r2SCAN's bands with HSE06's correction to the gap (with spin-orbit coupling) predicts that ScVO2(SeO3)2 (P21/c) (temperature: 900, carriers: electrons, doping: 19) has a computed band gap with spin-orbit coupling of 4.06 eV.